MgZnSeTe (Pmm2), +1% biaxial strain in the (001) plane by PBEsol+U (remark: without LO-TO splitting) => highest Γ-point phonon frequency 280 cm-1
SnO₂ (C2, no. 5) by PBE => calculated smallest valence-to-conduction band gap at the same k-point 2.238 eV; vs lab value: SnO2 (P42/mnm): band gap = 3.5 eV (n-type electrode)